When the gas-phase addition WOF4 + SiH3N(CH3)2 → W(N(CH3)2)(SiH3O)F4 is calculated with ωB97X-V, the d(Si–N) of the broken bond in the product is 4.37 Å, the Mayer bond order (MBO) of the cleaved Si–N bond in the product is 0.00, the r_W–N (new bond, product geometry) is 1.92 Å, the product Mayer bond order for the newly created W–N bond is 1.30, the r_Si–O (new bond, product geometry) is 1.67 Å and the product Mayer bond order for the newly created Si–O bond is 0.97. When the sixth transition state in the aqueous cleavage of the Si-N bond of Si(OSiH3)(NH2)2-NHSiH3 (a cluster model of silicon oxynitride) by H2F3⁻ (3 further explicit waters, etchant at 1 mol/L, associative path; at this point: Si-N breaks) is calculated with B3LYP-D4/C-PCM, the distance between the central Si and the leaving N is 2.992 Å and the magnitude of the imaginary frequency ν‡ is 52 cm-1. We ran B3LYP-D4/C-PCM on the second transition state in the aqueous cleavage of the Si-N bond of SiF2-NH in the ring SiF2NH(SiH2NH) (a cluster model of silicon nitride) by H3PO4 (3 further explicit waters, etchant at 1 mol/L, associative path; at this point: 2 H transfers) and found that its distance between the central Si and the leaving N is 1.806 Å and its magnitude of the imaginary frequency ν‡ is 871 cm-1. When the first transition state in the aqueous cleavage of the Si-N bond of Si(NHSiH3)(NH2)2-NH2 (a cluster model of silicon nitride) by HF2⁻ with NH4⁺ (3 further explicit waters, etchant at 1 mol/L, its parts already together, associative path; at this point: Si-F forms) is calculated with B3LYP-D4/C-PCM, the distance between the central Si and the leaving N is 1.851 Å, the magnitude of the imaginary frequency ν‡ is 105 cm-1, the Si-F distance (forming bond) is 2.404 Å and the attack angle relative to the bond to the leaving group is 75 °.